isolated Sr⁰–Mo⁰ atom pair, for the lowest-energy unrestricted determinant found
functional: scalar-relativistic r2SCAN
remark: the basis may hold a barely bound electron too tightly; spin-contaminated, so the true ground state's may differ
net unpaired electron count at an internuclear distance of 0.35 Å: 0.00

amorphous oxide with a metal composition of In:Ga:Zn = 1:3:2, O atom (bonded to 1 In and 2 Ga; 3.24 Å from the defect) at an O vacancy (charge +2; the missing O was bonded to 2 In and 2 Zn; nearest metals In at 2.0 Å, In at 2.2 Å, Zn at 2.7 Å, Zn at 3.2 Å and Zn at 3.7 Å)
functional: LAK on r2SCAN geometries
remark: such values missed their lab check; a learned potential made the glass
¹⁷O C_Q: 4.25 MHz